First-principles data

SnC in P63mc, -2.4% uniaxial strain along [1-100] by DFT-PBEsol => average transverse strain 0.540 %
Se5S in P1, -1% uniaxial strain along [001] by r2SCAN+D3(BJ) => average transverse strain 0.363 %
Al1 Cu2 In1 Se4 in P-3m1, uniaxially strained by +2.25% along [11-20] by DFT-PBE => average transverse strain -0.558 %
Al2 Ga2 Lu1 O12 Sc3 in R3, uniaxially strained by +2.4% along [0001] by DFT-PBE => average transverse strain -0.423 %
MoAl5 in P6322, -2% uniaxial strain along [0001] by DFT-r2SCAN => average transverse strain 0.402 %
Ta4WN5 in P-6m2, +1% uniaxial strain along [0001] by DFT-r2SCAN => average transverse strain -0.221 %
C2 Ge1 Mo1 in P3m1, uniaxially strained by +3% along [0001] by DFT-PBEsol => average transverse strain -0.823 %
Al3 C4 Hf1 Ta1 in P-6m2, uniaxially strained by -1.6% along [1-100] by DFT-PBEsol => average transverse strain 0.445 %
defect chalcopyrite HgGa2Se4 in I-4, -0.75% uniaxial strain along [001] by DFT-PBEsol => average transverse strain 0.307 %
C1 Ge3 Si1 in R3m, uniaxially strained by -2% along [0001] by DFT-PBEsol => average transverse strain 0.423 %
ordered GaP0.25As0.75 in R3m, uniaxially strained by -3% along [0001] by DFT-PBE => average transverse strain 0.565 %
CoNiSi4 in R-3m, +0.75% uniaxial strain along [11-20] by DFT-PBE => average transverse strain -0.210 %